Q: What does r²SCAN+U give for monoclinic CsMoO(P2O7) (space group P21/c, No. 14)?
A: The stiffness coefficient c44 is 27.0 GPa, the stiffness coefficient c55 is 27.2 GPa, the stiffness coefficient c66 is 24.6 GPa, the stiffness coefficient c15 is 0.7 GPa, the stiffness coefficient c25 is 1.9 GPa and the stiffness coefficient c35 is -1.1 GPa.

Task: estimate the r²SCAN+rVV10 result for Sr(SH)2·2H2O (space group C2/m).
Answer: effective mass of electrons 0.42 m_0

Q: What does r²SCAN give for tetragonal La2Cu3Zn4Al (space group P-4m2, No. 115)?
A: The imaginary part of the interband dielectric function at 3 eV is 7.4 and the imaginary part of the interband dielectric function at 5 eV is 7.0.

Q: What does r²SCAN give for Rh5Ir (space group Amm2)?
A: The unscreened intraband plasma energy is 7.33 eV, the smallest principal Drude plasma energy ħω_p is 6.59 eV, the energy of the lowest-lying plasmon is 9.19 eV, the Q_LSP (−ε′/ε″) at 633 nm is 0.61, the solar absorptance αs (opaque) is 21 % and the T_vis of a 10 nm film is 9 %.